First-principles data

According to DFT (PBEsol), TiVP₂ (Imm2) ((010)-plane biaxial strain: +0.8%) (remark: doubtful: the smearing may have much effect on the result) has a N(E) within ~0.2 eV of E_F of 0.954 states/eV per atom, a ⟨v_F⟩ of 1.770 10⁵ m/s and a largest local spin magnetic moment μ_spin of 0.000 μ_B.
According to DFT (PBEsol), TaW (Cmmm) (+2.4% biaxial strain in the (001) plane) has a N(E) within ~0.2 eV of E_F of 0.707 states/eV per atom, a ⟨v_F⟩ of 6.695 10⁵ m/s, an E(ε) − E(0) of 18.77 meV/atom and an average in-plane normal stress (+ tensile, − compressive) of 7.624 GPa.
At the r2SCAN meta-GGA level, TaMo₃N₄ (P2/m) (uniaxially strained by +2.25% along [001]) shows a N(E) within ~0.2 eV of E_F of 0.486 states/eV per atom, an E(ε) − E(0) of 10.74 meV/atom and a tension-positive uniaxial stress of 14.83 GPa.
At the DFT (PBEsol) level, BaPbGe2O6 (P4/mmm) shows a N(E) within ~0.2 eV of E_F of 0.166 states/eV per atom, a Hill-averaged shear modulus G_H of 114.8 GPa, a Hill-averaged Young's modulus of 280.9 GPa, an elastic stiffness coefficient c11 of 273.7 GPa, an elastic stiffness coefficient c12 of 118.3 GPa and an elastic stiffness coefficient c13 of 115.2 GPa.
According to r2SCAN meta-GGA, Be₂Ge (Fm-3m) has a N(E) within ~0.2 eV of E_F of 0.066 states/eV per atom.
At the DFT (PBEsol) level, Sn₃Ge₂Si (Cm) (-3.6% [100] uniaxial strain, lateral dimensions fixed) shows a N(E) within ~0.2 eV of E_F of 0.078 states/eV per atom, an E(ε) − E(0) of 13.30 meV/atom and a tension-positive uniaxial stress of -4.190 GPa.
At the WC level, wurtzite GaBi (P6₃mc) (at 2 GPa) shows a N(E) within ~0.2 eV of E_F of 0.057 states/eV per atom.
According to r2SCAN meta-GGA, Li3Mg3Ag2 (Amm2) (+2% biaxial strain in the (001) plane) has a N(E) within ~0.2 eV of E_F of 0.339 states/eV per atom.
According to DFT (PBEsol), PtNiSi₂ (Pmc2₁) (uniaxially strained by -2.4% along [010]) has a N(E) within ~0.2 eV of E_F of 0.218 states/eV per atom, an E(ε) − E(0) of 4.523 meV/atom and a tension-positive uniaxial stress of -4.628 GPa.
At the DFT-LDA level, HfWN (Cm) shows a N(E) within ~0.2 eV of E_F of 0.315 states/eV per atom.
At the DFT (PBEsol) level, Ag2PdPbO4 (I-4m2) shows a N(E) within ~0.2 eV of E_F of 0.418 states/eV per atom.
At the DFT (PBEsol) level, Pb₇Si₃ (R3m) shows a N(E) within ~0.2 eV of E_F of 0.450 states/eV per atom.